In₂Ga₂SSe₃ in Pm, monoclinic, sheet, thickness of 2 layers
functional: HSE06+D3
remark: doubtful
valence band maximum below the vacuum level: 6.29 eV

In2GeS in I-42d, (110) surface, 4.2 Å film
functional: WC
valence band maximum below the vacuum level: 4.95 eV

(010)-oriented Ca₃Zn₂As₄ surface in C2/m, monoclinic, t_film = 4.1 Å
functional: DFT-PBEsol
valence band maximum below the vacuum level: 3.77 eV

(100)-oriented Ca₂CdBi₂ surface in Cmc2₁, orthorhombic, t_film = 7.1 Å
functional: vdW-DF2
valence band maximum below the vacuum level: 4.26 eV

(112̄0)-oriented ordered Rb₀.₅K₂.₅As surface in P3m1, trigonal, t_film = 11.5 Å
functional: HSEsol
valence band maximum below the vacuum level: 2.49 eV

HgAlSCl in P3m1, (11-20) surface, 5.4 Å film
functional: DFT-HSE06
valence band maximum below the vacuum level: 6.92 eV

AgPbAsS3 in P21/c, (001) surface, 7.3 Å film
functional: WC
valence band maximum below the vacuum level: 5.02 eV

Na₄InBr₅, (100) film, parent-cubic {310} orientation, with a thickness of about 14 Å
functional: vdW-DF3-opt2
valence band maximum below the vacuum level: 4.31 eV

(001)-oriented scheelite-type scandium vanadate surface in I4₁/a, tetragonal, t_film = 13.2 Å
functional: HISS
valence band maximum below the vacuum level: 9.64 eV

KLiO in Cmce, (001) surface, 12.8 Å film
functional: HSEsol
valence band maximum below the vacuum level: 4.99 eV

YSeF in P63/mmc, (11-20) surface, 5.9 Å film
functional: rev-vdW-DF2
valence band maximum below the vacuum level: 6.11 eV

ordered In₀.₅Ga₀.₅Te in P3̄m1, trigonal, sheet, thickness of 3 layers
functional: DFT (LDA)
remark: doubtful
valence band maximum below the vacuum level: 5.15 eV

Pt4S3Se5 in Cm, sheet, 1 layer
functional: r2SCAN+D3(BJ)
remark: doubtful
valence band maximum below the vacuum level: 5.84 eV

(112̄0)-oriented ordered SnS₀.₂Te₀.₈ surface in R3̄m, rhombohedral, t_film = 8.8 Å
functional: DFT-HSE06
valence band maximum below the vacuum level: 4.70 eV

Li₂ZrO₃ (lithium zirconate) in Cmmm, orthorhombic, (010) surface plane, t_film = 9.5 Å
functional: DFT-HSE06
valence band maximum below the vacuum level: 7.02 eV

CaSiN₂ (calcium silicon nitride) in I4̄2d, tetragonal, (110) surface plane, t_film = 9.2 Å
functional: DFT-HSE06
valence band maximum below the vacuum level: 5.09 eV

(100)-oriented RbAgO₂ surface in C2/c, monoclinic, t_film = 16.3 Å
functional: MS-B86bl
valence band maximum below the vacuum level: 4.89 eV

BiBr₃ (bismuth bromide) in P2₁/c, monoclinic, sheet, thickness of 2 layers
functional: rev-vdW-DF2
valence band maximum below the vacuum level: 7.25 eV

(010)-oriented In₃Al₂P₃Sb₂ surface in Cm, monoclinic, t_film = 6.3 Å
functional: DFT-PBEsol
valence band maximum below the vacuum level: 5.17 eV

(110)-oriented CsAuC₂ surface in P4/mmm, tetragonal, t_film = 13.4 Å
functional: r2SCAN+rVV10+SOC
valence band maximum below the vacuum level: 4.31 eV

GaNbO4 in P2/c, (001) surface, 12.4 Å film
functional: DFT-HSE06
valence band maximum below the vacuum level: 7.90 eV

ZnMoO4 in P2/c, (110) surface, 7.2 Å film
functional: HISS
valence band maximum below the vacuum level: 9.72 eV

(100)-oriented InAlAsSb surface in Pmn2₁, orthorhombic, t_film = 6.5 Å
functional: DFT-PBEsol
valence band maximum below the vacuum level: 5.15 eV

RhGaSe₃ in P2₁/m, monoclinic, sheet, thickness of 2 layers
functional: DFT (LDA)
valence band maximum below the vacuum level: 5.62 eV

BaPdS₂, (110) film, approximately 11 Å thick, with Pb on the outermost Ba sites
functional: DFT-PBEsol
valence band maximum below the vacuum level: 4.79 eV

(100)-oriented CdHg₄Se₂Te₃ surface in I4̄m2, tetragonal, t_film = 6.8 Å
functional: r2SCAN+D4
valence band maximum below the vacuum level: 5.19 eV

(010)-oriented AuAlS₂ surface in P2/c, monoclinic, t_film = 14.1 Å
functional: DFT-r2SCAN
valence band maximum below the vacuum level: 5.48 eV

Tl2MnSnCl6 in R-3, (11-20) surface, 3.7 Å film
functional: PBEsol+SOC
remark: not the ground state
valence band maximum below the vacuum level: 5.22 eV

HBiSe₂O₆, neutral vacant Se site (site 1 of 2) in a sheet, supercell size: 30 atoms
functional: HISS
remark: doubtful
valence band maximum below the vacuum level: 6.91 eV

(112̄0)-oriented RbNbCl₆ surface in R3̄m, rhombohedral, t_film = 19.2 Å
functional: r2SCAN+rVV10
valence band maximum below the vacuum level: 7.54 eV

LiAuC2 in P-6m2, (11-20) surface, 13.1 Å film
functional: HISS+SOC
valence band maximum below the vacuum level: 6.91 eV

(100)-oriented Ba₂TiSe₄ surface in I4/mmm, tetragonal, t_film = 7.4 Å
functional: r2SCAN+SOC
remark: doubtful: the cell's symmetry or starting geometry may have kept it from a lower structure
valence band maximum below the vacuum level: 4.27 eV